Q: What does r2SCANh+SOC give for La2Zr2O5Se2 (I4/mmm) (at 6 GPa)?
A: The volume per atom is 17.9 Å^3/atom.

Q: What does optB88-vdW give for titanium nitride bromide (R-3m) (-3% uniaxial strain along [11-20])?
A: The calculated band gap Eg is 0.54 eV.